compound & space group & method & D(E) averaged from about 0.4 eV below to about 0.4 eV above EF [states/eV per atom] \\
\hline
In₅N₂P₃ & Cm, No. 8 & DFT-r2SCAN & 0.081 \\